At the harmonic transition-state theory on optB88-vdW//rev-vdW-DF2 level, the reaction cyclo[CH2CH2CH2CH2CH2CH]* → cyclo[CH2CH2CH2CH2CHCH]* + H* on Ru(10-11) (remark: the same calculation in rev-vdW-DF2 missed its lab check on barriers) shows a log10 of the forward rate constant in s⁻¹ (200 °C) of 10.6, a log10 of the forward rate constant in s⁻¹ (300 °C) of 11.2, a log10 of the forward rate constant in s⁻¹ (400 °C) of 11.5 and a log10 of the backward rate constant in s⁻¹ (300 °C, per site at unit coverages) of 5.7.

At the r2SCAN+rVV10 level, a C atom (bonded to H, 2 C and Mo; one of 12 alike) of gaseous bis(benzene)molybdenum (Mo(C6H6)2) (free molecule) shows a bond length C-H of 1.08 Å, a bond length C-C of 1.42 Å and a bond length C-Mo of 2.28 Å.

According to HSE06, a pair made of a substitutional In impurity and a lattice vacancy in diamond cubic silicon in No. 227 (spin state with total moment 2 μB for defect charge -1 and 1 μB for defect charge -2) (remark: it has rearranged away from the named sites; the spin is unsure) has a transition level above valence band (-1/-2) of 1.12 eV and a transition level below conduction band (-1/-2) of 0.01 eV.

At the RPBE ΔSCF on r2SCAN+rVV10 geometries level, an I atom (bonded to Hf, and to 3 Cu of the surface; one of 2 alike) of intact adsorbed HfI4 on bare Cu(111) (coverage 1.14 per nm²) (remark: not checked against measurements) shows a core-level I 3d5/2 binding-energy shift (relative to I bonded to Hf in gaseous HfI4, after adding the adsorbate-free surface's work function) of -1.72 eV.

According to HSE06 on r2SCAN geometries, an In atom (bonded to 6 O at 2.10 to 2.32 Å) in In2O3 (amorphous) (defect-free, melt-quenched sample 4) (remark: such values missed their lab check, which had only other elements; a learned potential made the glass) has a quadrupole coupling C_Q of ¹¹⁵In of 193 MHz.

At the PBE0-D3(BJ)//ωB97X-D3(BJ) level, the gas-phase metathesis of RhCl(PF3)2 with SiH3N(CH3)2 to form Rh(N(CH3)2)(PF3)2 and SiH3Cl (remark: not checked against measurements) shows a reaction enthalpy at 298 K of 20.8 kJ/mol.

At the r2SCAN level, molybdenum disilicide (MoSi2) in No. 139 (C11b-type, [100] tensile test with a constant 2 GPa hydrostatic tensile preload, lateral and shear stresses relaxed, stress and strain zeroed at the preload) (remark: not checked against measurements; approximate; only a few wavevectors were tested) shows a true stress at the first instability (by a soft phonon) of 37.7 GPa and an engineering tensile strain at the first instability of 14.7 %.

At the r2SCAN+rVV10//rev-vdW-DF2 level, solid SiF4 (molecular crystal, space group I-43m, 1 formula unit per primitive cell, hypothetical packing copied from the Ge analogue) (remark: the same calculation in rev-vdW-DF2 missed its lab check on differences between like compounds; melting and decomposition are ignored) shows a log10 of the vapor pressure in Pa (-175 °C) of -8.4, a log10 of the vapor pressure in Pa (-125 °C) of -1.2, a log10 of the vapor pressure in Pa (-75 °C) of 2.3, a log10 of the vapor pressure in Pa (25 °C) of 5.7 and a sublimation temperature at a vapor pressure of 1 Torr of 195 K.

According to transition-state theory on rev-vdW-DF2//r2SCAN+rVV10 (no better than guessing on published processes), the initial uptake of tetraisopropoxohafnium after the inhibitor acetylacetone (enol) (100 Pa; a layer with a one-molecule gap in each cell wherever it stays) on pristine W(110) compared with an amorphous Si3N4 surface carrying 4.3 NH2 and 4.3 NH groups per nm² (precursor pressure of 10 Pa) (remark: this method missed its lab check on sticking probabilities; first steps on ideal surfaces, not a film's selectivity; one patch of a glass that a learned potential made; the limits are for a further step that takes 1 s or no time; the slab has a lower form; this approach missed its lab check on selectivity; uptake on W(110) is rough) has a lower limit of log10 of the uptake rate on W(110) over that on Si3N4 (150 °C) of -9.9, a lower limit of log10 of the uptake rate on W(110) over that on Si3N4 (250 °C) of -10.9, a lower limit of log10 of the uptake rate on W(110) over that on Si3N4 (350 °C) of -11.2, a upper limit of log10 of the uptake rate on W(110) over that on Si3N4 (150 °C) of -0.3, a upper limit of log10 of the uptake rate on W(110) over that on Si3N4 (250 °C) of -0.5 and a upper limit of log10 of the uptake rate on W(110) over that on Si3N4 (350 °C) of -0.3.

According to r2SCAN ΔSCF, an O atom (neighbours Zn at 2.00 Å (which has 4 O), In at 2.05 Å (5 O), In at 2.14 Å (5 O), Zn at 2.18 Å (4 O)) in a-InGaZnO4 at a low density of 5.24 g/cm³ (defect-free, melt-quenched sample 8) (remark: not checked against measurements; a learned potential made the glass) has a core-level O 1s binding-energy shift (relative to its element's mean in the defect-free film) of -0.12 eV.

At the r2SCAN+rVV10//rev-vdW-DF2 level, the reaction Ni(tmeda)Cl2* + Si* → Ni(tmeda)Cl* + SiCl* on Ni-terminated δ-Ni2Si(100) (axes b < a < c) (tmeda: tetramethylethylenediamine) (remark: this method puts whole depositions too far uphill; the surface itself rearranges) shows a reaction energy (each species adsorbed separately) of -1.18 eV.

According to r2SCAN+rVV10, wurtzite Al0.75Sc0.25N with Lu on 12.5% of the cation sites (stress-free, one quasi-random Al30Sc12Lu6N48 cell) has a longitudinal sound speed along c at open circuit of 7.58 km/s.

According to HSE06 ΔSCF on r2SCAN geometries, O at the N position in zinc blende boron nitride (charge -1, atom: N with 3 B at 1.48 to 1.49 Å, 5.4 Å from the defect) (remark: such values missed their lab check) has a core-level N 1s binding-energy shift (relative to the perfect crystal) of -2.65 eV.

According to r2SCAN+rVV10//rev-vdW-DF2, the reaction Al(N(CH3)2)(C2H5)2* → Al(N(CH3)2)(C2H5)* + C2H5* on Al-terminated Al3Ti(110) (remark: the same calculation in rev-vdW-DF2 missed its lab check; the saddle is mainly another motion than the bond's breaking) has an activation barrier from the adsorbed reactant of 0.13 eV and an energy of the transition state relative to the gas-phase reactant of -1.85 eV.

According to PBEsol, polar orthorhombic (Pca21) HfO2 with Be on 3.12% of the cation sites and compensating vacancies on 1.56% of the O sites (stress-free, one quasi-random Hf31BeO63 cell, uniform polarization reversal with the polar and spacer layers swapping roles) (remark: not checked against measurements) has an energy of the reversed state relative to the start, with the dopants left in place of -3.5 meV per formula unit and a spontaneous polarization (half the charge switched along c) of 47.9 μC/cm².

At the transition-state theory on HSE06-D3(BJ)//r2SCAN+rVV10 level, the etch step (*N)3SiF + HF(g) → (*N)2SiF2 + *NH (HF breaking the Si-N back bond) on Si3N4 (amorphous, surface F: 4.3 nm⁻², surface NH: 4.3 nm⁻²) (Si site with initial bond lengths Si-F 1.58 Å and Si-N 1.73, 1.77, 1.80 Å, breaking the 1.80 Å bond, 1.16 nm² cell) (remark: r2SCAN+rVV10 missed its lab check on barriers; its edge-sharing tetrahedra may be unusually reactive; one patch of a glass that a learned potential made; one site of one small amorphous model; the surface is metastable, as it has a lower form) shows a log10 of the rate of crossing the barrier in s⁻¹ (from the gas at 1 Torr, per free site, 25 °C) of -8.5, a log10 of the rate of crossing the barrier in s⁻¹ (from the gas at 1 Torr, per free site, 250 °C) of -3.8, a log10 of the rate of crossing the barrier in s⁻¹ (from the gas at 1 Torr, per free site, 600 °C) of -1.3, a log10 of the rate constant of crossing the barrier in s⁻¹ (from the adsorbed state, 25 °C) of -6.1, a log10 of the rate constant of crossing the barrier in s⁻¹ (from the adsorbed state, 250 °C) of 1.6 and a log10 of the rate constant of crossing the barrier in s⁻¹ (from the adsorbed state, 600 °C) of 5.6.

According to HSE06 + one-dimensional multiphonon theory, a pair made of Cl at the C position and a C vacancy in 4H-silicon carbide (hh configuration (hexagonal C site + hexagonal C site), total magnetic moment 1 μB for q = 0 and 0 μB for q = -1) (remark: such values missed their lab check badly, and real capture can be far faster) has a direct multiphonon capture cross-section at 300 K (electron capture at charge 0) of 1.3e-14 cm², a direct multiphonon capture cross-section at 150 K (electron capture at charge 0) of 2e-14 cm², a direct multiphonon capture cross-section at 450 K (electron capture at charge 0) of 9.7e-15 cm², a direct multiphonon capture coefficient at 300 K (electron capture at charge 0) of 2.6e-07 cm³/s and an activation energy of the capture cross-section near 300 K (electron capture at charge 0) of -0.02 eV.

According to PBEsol on r2SCAN geometries, migration of the Pt interstitial in TiAlN2 in No. 141 (atomically ordered alloy) (remark: not checked against measurements) has a migration barrier (along [100]) of 2.00 eV, a migration barrier (in all three dimensions) of 2.26 eV and a solution energy at the highest saddle (against bulk Pt) of 11.41 eV.

At the r2SCAN-D4//ωB97X-D3(BJ) level, gaseous SnH2(PH3) (name: dihydrido(phosphine)tin) (remark: not checked against measurements) shows a vertical ionization energy of 7.93 eV, an adiabatic ionization energy of 7.43 eV, an adiabatic electron affinity (the anion is in loosely held pieces) of 0.73 eV and an anion vertical detachment energy (the anion is in loosely held pieces) of 1.48 eV.

According to LC-ωPBE-D3(BJ)/SMD//B3LYP-D4 with no outer waters, the aqueous half-reaction [MoO(H2O)5]²⁺ + H⁺ + e⁻ ⇌ [Mo(OH)(H2O)5]²⁺ (remark: the same calculation in ωB97M-V/SMD missed its lab check; the method's mean absolute error on like measurements is 0.44 V) has a standard reduction potential vs SHE of 0.25 V.

According to transition-state theory on ωB97M-V//r2SCAN+rVV10, the reaction Hf(NEtMe)4 → Hf(NEtMe)3* + NEtMe* (Hf(NEtMe)4 = tetrakis(ethylmethylamido)hafnium) on bare amorphous Al2O3 (1.11 nm² cell, gas at 10 Pa) (remark: r2SCAN+rVV10 missed its lab check on sticking probabilities; an unconfirmed saddle; crowded by its periodic images; includes a rearrangement of the surface; one patch of a glass that a learned potential made; the product can fall back, so it assumes a further step that takes 1 s; with estimated vibrations) has a log10 of the net rate per site in s⁻¹, ignoring competing reactions (150 °C) of -13.6, a log10 of the net rate per site in s⁻¹, ignoring competing reactions (250 °C) of -10.7, a log10 of the net rate per site in s⁻¹, ignoring competing reactions (350 °C) of -8.8 and a log10 of the net rate per site in s⁻¹, ignoring competing reactions (450 °C) of -7.4.

At the CCSD(T)//PBE0-D3(BJ) level, the gas-phase reaction Ru(EtCp)Me(CO)2 → Ru(EtCp)(CO)2 + Me (remark: not checked against measurements) shows a bond dissociation enthalpy at 298 K of 240.5 kJ/mol.

At the r2SCAN level, a freestanding 0.8 nm (0001) film of molybdenum phosphide (MoP) in No. 187 (5 atomic layers, Mo-terminated on both sides, ordered O adlayer of 5.5 atoms/nm² on the top surface) shows a height of O above the film's highest atom of 1.07 Å and a shortest distance from adsorbed O to Mo of 2.00 Å.

According to rev-vdW-DF2, the reaction Me-amd* → CH3NC(CH3)NCH2* + H* on Al/Co-terminated CoAl(110) (Me-amd: N,N'-dimethylacetamidinate) (remark: the program warned about an electronic state) has a C-H distance in the transition state (breaking bond) of 1.47 Å, a magnitude of the transition state's imaginary frequency (rigid slab) of 743 cm-1, a net Bader charge on the adsorbate in the transition state of -1.40 e and a zero-point correction to the forward barrier of -0.15 eV.